Calculations on zinc aluminum sulfide (ZnAl2S4) (P-3m1) with G0W0 from r²SCAN (with r²SCAN's spin-orbit coupling added) yield a smallest direct bandgap in single-shot GW (G₀W₀) with spin–orbit effects of 3.49 eV and a calculated ΔEg (direct minus fundamental, SOC-corrected G0W0) of 0.24 eV. Calculations on CdCa3Se4 (Pm-3m) with r²SCAN+rVV10 yield a formation energy per atom of -1.9 eV/atom.